First-principles data

P42/nmc tetragonal Hf0.5Zr0.5O2 containing 6.25% silicon on the metal sites (clamped to the polar phase's (111) plane at -2% biaxial strain, in its own lowest orientation, one quasi-random Hf15Zr15Si2O64 cell) was studied in HSE06 on r2SCAN+rVV10 geometries (remark: not checked against measurements; the tetragonal cell is distorted, and is tetragonal only on average), where its energy of the highest filled state with respect to the polar Pca2_1 film's, with the anions as the alignment reference equals -0.10 eV and its ΔE_CBM vs polar Pca21 film (anion alignment) equals 0.01 eV.